With scalar-relativistic r2SCAN, we obtain for an isolated neutral Ca–Ge atom pair (lowest electronic state found, the interaction energy over the bare nuclei's repulsion) (remark: not checked against measurements) a Coulomb screening function at an internuclear distance of 1.8 Å of 0.000722, a Coulomb screening function at an internuclear distance of 2 Å of 0.000258, a Coulomb screening function at an internuclear distance of 2.2 Å of -7.6e-05 and a Coulomb screening function at an internuclear distance of 2.4 Å of -0.000359. With scalar-relativistic r2SCAN, we obtain for an isolated neutral Al–Xe atom pair (lowest electronic state found, the interaction energy over the bare nuclei's repulsion) (remark: not checked against measurements) a Coulomb screening function at an internuclear distance of 3.25 Å of 6.15e-06 and a Coulomb screening function at an internuclear distance of 3.5 Å of -7.12e-06.